Calculations on CsInCl2 (space group Cmcm) (+3% shear strain between [100] and [001]) with HSE06@PBE yield a calculated minimum direct energy gap of 2.657 eV.

Calculations on HfSn3O8 (space group Pmmm) with PBEsol yield a V/N of 10.9 Å3/atom.